First-principles data

α-cristobalite SiO2(101) surface with 4.9 single silanol groups per nm², Si atom (in a molecule with no bond to the surface; bonded to 4 O) of intact adsorbed Si(OEt)4, coverage 0.61 per nm² by r²SCAN on r²SCAN+rVV10 geometries -> Bader charge of Si (ground state) 3.20 e, Bader charge of Si (with the core hole, counting its charge) 3.41 e, adsorbate's gain of Bader electrons with the core hole (which overstates the charge transfer) 0.07